DFT results

Q: What does r2SCAN-D4//ωB97X-D3(BJ) give for the reactant complex of the oxygen-transfer reaction Mo(CH2CHCHCH2)2 + N2O → MoO(CH2CHCHCH2)2 + N2 in the gas phase (on the triplet surface) (remark: not checked against measurements)?
A: The H − H(separated reactants) at 298 K is -32.2 kJ mol⁻¹.

Task: estimate the rev-vdW-DF2 result for HCOOH(a) → COOH(a) + H(a) on Ru(0001) precovered with 1.3 2,4-dimethylpentadienyl/nm² (1.59 nm² cell, dmpd: 2,4-dimethylpentadienyl) (remark: this method missed its lab check on clean surfaces' barriers; the saddle has no imaginary mode on a rigid slab; any barrier to entering the layer is left out).
Answer: transition-state energy referenced to the vapour-phase reactant -0.53 eV

Task: estimate the RPBE//rev-vdW-DF2 result for the elementary step Al(CH3)Cl* → AlCl* + CH3* on RuAl(110) with mixed Al/Ru termination.
Answer: activation energy (Ea) relative to the adsorbed reactant state 0.21 eV

Task: estimate the HSE06 result for F on N's site with added H near the interface of Si3N4 on the polar faces of GaN (1.2 Å into the GaN from interface 1, the Ga face, (0001), of GaN against Si3N4) (remark: one site in one model; its depth differs with its charge).
Answer: net spin moment, q = +2 1 Bohr magnetons and Hirshfeld spin population of the most spin-polarized atom, Ga, charge state +2 0.39 Bohr magnetons